* Al6As5Sb (space group R3), Sn substituting for Sb, 1 in 4: r2SCAN meta-GGA lattice parameter a 7.036 angstrom, c lattice constant 20.09 angstrom, average nearest-neighbor distance at the 4-coordinate dopant site 2.607 angstrom, change in average atomic volume 0.177 %
* ZnN₆ (space group C2, No. 5), Si on the N site (site 6 of 8), 1 out of 48: HSE06 hybrid DFT lattice parameter a 11.14 angstrom, unit cell dimension b 5.823 angstrom, c lattice constant 7.422 angstrom, mean nearest-neighbor distance d_NN of the dopant site 1.599 angstrom, change in average atomic volume 2.204 %
* MgIn₂Po₄ (space group I4̄2m, No. 121): HSE06 hybrid DFT lattice parameter a 6.448 angstrom, c lattice constant 12.95 angstrom, mass density 6.723 g/cm³, mean distance to the closest neighbouring atom 2.906 angstrom, separation of the closest pair of atoms 2.904 angstrom
* CrIr (space group P6̄m2, No. 187): r2SCAN meta-GGA lattice parameter a 2.665 angstrom, c lattice constant 4.188 angstrom
* Ni₃Au₅ (space group Cmmm, No. 65), Cd on the Au site (site 1 of 3), 1 out of 20: r2SCAN meta-GGA lattice parameter a 7.352 angstrom, unit cell dimension b 8.163 angstrom, c lattice constant 4.001 angstrom, average nearest-neighbor distance at the 12-coordinate dopant site 2.812 angstrom, change in average atomic volume 0.077 %
* Zr₂RuZn (space group P4/mmm, No. 123), Os on the Ru site, 1 out of 8: r2SCAN meta-GGA lattice parameter a 3.274 angstrom, c lattice constant 6.673 angstrom, average nearest-neighbor distance at the 8-coordinate dopant site 2.827 angstrom, change in average atomic volume 0.070 %
* TiRhAs (space group Pnma, No. 62), Sc on the Ti site, 1 out of 8: r2SCAN meta-GGA lattice parameter a 6.381 angstrom, unit cell dimension b 3.828 angstrom, c lattice constant 7.421 angstrom, average nearest-neighbor distance at the 15-coordinate dopant site 2.996 angstrom, change in average atomic volume 1.116 %
* Mo₃RuFe₈ (space group P3m1, No. 156): DFT (PBEsol) lattice parameter a 4.602 angstrom, c lattice constant 7.587 angstrom